{"formula": "AuTeBr₈", "sg": "P-1", "xc": "DFT-HSE06", "theoretical direct band gap [eV]": 1.84, "theoretical fundamental gap including spin–orbit effects [eV]": 1.78, "theoretical minimum direct band gap with spin-orbit coupling [eV]": 1.79}
{"formula": "RbLaGeSe4", "sg": "P21", "xc": "DFT-HSE06", "theoretical direct band gap [eV]": 2.63, "theoretical fundamental gap including spin–orbit effects [eV]": 2.47}